Computed values

Formula & Symmetry & System & Method & DOS within ~0.2 eV of E$_{F}$ [states/eV per atom] \\
\hline
Sc$_{4}$AsSe$_{4}$ & I4/m & - & GAM & 0.369 \\
(100)-oriented Ti$_{4}$Nb$_{4}$Ir surface & I4/mmm & 9.6 Å slab & r2SCAN & 1.054 \\
(110)-oriented Ba$_{4}$AuAg$_{2}$ surface & C2/m & 13.8 Å slab & PBEsol & 0.810 \\
Au$_{5}$Zn$_{2}$Al$_{2}$ & C2/m & - & HSE12s & 0.217 \\